Calculated properties

| formula | symmetry | system | functional | result |
|---|---|---|---|---|
| W2NbS6 | P-6m2 | - | PBEsol+DMFT | largest lasting moment of a d shell in the paramagnet 0.200 μB; largest instantaneous moment of a d shell 1.689 μB; mass enhancement of the quasiparticles 1.117 |
| Bi2RuScO6 | No. 123 | lattice fixed to that of Bi2RuFeO6 | PBEsol+DMFT | largest lasting moment of a d shell in the paramagnet 0.628 μB; largest instantaneous moment of a d shell 1.450 μB; mass enhancement of the quasiparticles 1.752 |
| FePt4Zn | No. 123 | - | PBEsol+DMFT | largest lasting moment of a d shell in the paramagnet 2.613 μB; largest instantaneous moment of a d shell 2.829 μB |
| Zn3CuS4 | No. 215 | under uniaxial strain of +2% in the [111] direction | PBEsol+DMFT | largest lasting moment of a d shell in the paramagnet 0.056 μB; largest instantaneous moment of a d shell 0.462 μB; mass enhancement of the quasiparticles 1.030 |